DFT results

compound  case  functional  remark  Arrhenius desorption energy E_des of the gaseous product, T = 250 °C [eV]  log10 of the rate coefficient for desorption of the gaseous product in s⁻¹ at 250 °C
amorphous SiO₂ surface with an OH density of 4.1 nm⁻²  reaction OH* + MeSO3H → O3SMe* + H2O (MeSO3H = methanesulfonic acid), lateral cell area 1.45 nm², under 10 Pa of gas  transition-state theory on ωB97M-V//r²SCAN+rVV10  not checked against measurements; one patch of a glass that a learned potential made; the slab has a lower form  0.31  12.0